tantalum diphosphide (Immm)
functional: hybrid DFT (HSE06)
calculated E_g: 0.0 eV